{"compound": "HfTi2C", "space_group": "Cmmm", "system": "(100) surface, 6.9 Å film", "method": "GGA-PBEsol", "surface energy per unit area [J m⁻²]": 2.05}
{"compound": "(100) FeBi2F8 surface", "space_group": "C2/m", "system": "9.3 Å slab", "method": "r2SCAN+rVV10", "surface energy per unit area [J m⁻²]": 0.99}
{"compound": "(11-20) YScCS surface", "space_group": "R3m", "system": "7.1 Å slab", "method": "r²SCAN", "surface energy per unit area [J m⁻²]": 1.63}
{"compound": "(10-11) InAu3Sn3 surface", "space_group": "R-3", "system": "13.1 Å slab", "method": "LDA", "remark": "doubtful: it includes the strain energy of another functional's geometry", "surface energy per unit area [J m⁻²]": 0.61}
{"compound": "(100) Mg4Rh3Cu surface", "space_group": "I4/mmm", "system": "6.6 Å slab", "method": "HISS", "remark": "doubtful: it includes the strain energy of another functional's geometry", "surface energy per unit area [J m⁻²]": 1.58}
{"compound": "(311) Cu3Au-type Pt3In surface", "system": "7.2 Å slab", "method": "HSE", "remark": "doubtful: it includes the strain energy of another functional's geometry", "surface energy per unit area [J m⁻²]": 1.76}
{"compound": "(010) PbSn2Te3 surface", "space_group": "Immm", "system": "15.9 Å slab", "method": "HSE", "surface energy per unit area [J m⁻²]": 0.17}
{"compound": "NbVMn2", "space_group": "P4/mmm", "system": "(110) surface, 6.2 Å film", "method": "vdW-DF2", "remark": "doubtful: it includes the strain energy of another functional's geometry", "surface energy per unit area [J m⁻²]": 2.17}
{"compound": "Pd5Se", "space_group": "C2/m", "system": "(010) surface, 10.8 Å film", "method": "GGA-PBEsol", "surface energy per unit area [J m⁻²]": 1.24}
{"compound": "(110) Heusler HfNi2Sn surface", "system": "4.4 Å slab", "method": "GGA-PBEsol", "surface energy per unit area [J m⁻²]": 1.68}
{"compound": "(110) vacancy-ordered double perovskite Rb2PdBr6 surface", "space_group": "Fm-3m", "system": "10.9 Å slab", "method": "CHGNet 0.3.0+D3(BJ) (machine-learned potential)", "surface energy per unit area [J m⁻²]": 0.25}
{"compound": "Hf2AgCu", "space_group": "P4mm", "system": "(110) surface, 11.7 Å film", "method": "r2SCAN+SOC", "remark": "doubtful: it includes the strain energy of another functional's geometry", "surface energy per unit area [J m⁻²]": 1.84}
{"compound": "PdSe2", "space_group": "Pa-3", "system": "(010) surface, 12.0 Å film", "method": "vdW-DF-cx", "remark": "doubtful: it includes the strain energy of another functional's geometry", "surface energy per unit area [J m⁻²]": 0.51}
{"compound": "(001) Al4Si surface", "space_group": "I4/m", "system": "14.1 Å slab", "method": "HSE", "remark": "doubtful: it includes the strain energy of another functional's geometry", "surface energy per unit area [J m⁻²]": 0.89}
{"compound": "(0001) MnPt3Sb8 surface", "space_group": "R-3", "system": "3.7 Å slab", "method": "HSE", "remark": "not the ground state; doubtful: it includes the strain energy of another functional's geometry", "surface energy per unit area [J m⁻²]": 0.56}
{"compound": "(100) V5W2Cr surface", "space_group": "I4/mmm", "system": "6.3 Å slab", "method": "MACE-MPA-0 (machine-learned potential)", "surface energy per unit area [J m⁻²]": 2.68}